We ran DFT-LDA on NbNi5 in No. 216 and found that its heat of formation is -0.24 eV atom⁻¹.

We ran DFT-LDA on MoTe4W in No. 160 and found that its heat of formation is -0.19 eV atom⁻¹.

When Ga2Sb2SeTe5 in No. 8 is calculated with rVV10, the heat of formation is -0.20 eV atom⁻¹.

When Al4BaS4Se4Sr in No. 21 is calculated with PBEsol+D3(BJ), the heat of formation is -1.47 eV atom⁻¹.

When CaI6RbSb in No. 149 is calculated with GGA-PBEsol, the heat of formation is -1.22 eV atom⁻¹.

We ran MACE-MPA-0+D3(BJ) (machine-learned potential) on silver gallium selenide in No. 84 and found that its heat of formation is -0.31 eV atom⁻¹. As measured, AgGaSe2 (I-42d) has a formation enthalpy of -239.4 kJ/mol (298 K, EMF).

We ran LAK on AlAsGa3Sb3 in No. 6 (remark: doubtful: it includes the strain energy of another functional's geometry) and found that its heat of formation is -0.28 eV atom⁻¹.

We ran PET-OMAD-S (machine-learned potential) on GePd2Sb in No. 26 and found that its heat of formation is -0.44 eV atom⁻¹.

We ran GGA-PBEsol on MgS4W in No. 13 and found that its heat of formation is -0.67 eV atom⁻¹.

When B2GaNP2 in No. 156 is calculated with PBEsol+D4+SOC, the heat of formation is -0.50 eV atom⁻¹.

When Pt4Ta3Nb in I4/mmm is calculated with HSE, the heat of formation is -0.78 eV atom⁻¹.

When CdHfScZn in No. 99 is calculated with rev-vdW-DF2, the heat of formation is -0.21 eV atom⁻¹.

When Ti3Pd2 in I4/mmm is calculated with PET-MAD-S 1.6 (machine-learned potential), the heat of formation is -0.44 eV atom⁻¹.

We ran GGA-PBEsol on LaCoP in I41md and found that its heat of formation is -1.05 eV atom⁻¹.

We ran rVV10 on FI2La in No. 194 and found that its heat of formation is -2.77 eV atom⁻¹.

We ran optPBE-vdW on AlMgPt2Sc in No. 119 and found that its heat of formation is -0.90 eV atom⁻¹.

When BaCu2Sb2 in No. 129 is calculated with HSE, the heat of formation is -0.60 eV atom⁻¹.

When BTaW in No. 63 is calculated with r2SCAN+SOC, the heat of formation is -0.59 eV atom⁻¹.

We ran vdW-DF-cx on Ca3S2SrTe2 in No. 65 and found that its heat of formation is -1.93 eV atom⁻¹.

When AgPt4Ti5 in No. 47 is calculated with revTPSS (remark: doubtful: it includes the strain energy of another functional's geometry), the heat of formation is -0.70 eV atom⁻¹.

We ran GGA-PBEsol on Ta2VCrCo2 in C2/m and found that its heat of formation is -0.22 eV atom⁻¹.

When CsLaLuF7 in Amm2 is calculated with r²SCAN, the heat of formation is -4.12 eV atom⁻¹.

When AuCu4Sn3 in No. 25 is calculated with GGA-PBEsol, the heat of formation is 0.01 eV atom⁻¹.

When AuTi2Zn in No. 139 is calculated with r²SCAN, the heat of formation is -0.33 eV atom⁻¹.